Calculated properties

When CdSr₂AsSb in Cmc2₁ (ε_biax = +1.5% in the (010) plane) is calculated with DFT-PBEsol, the computed electronic band gap is 0.33 eV.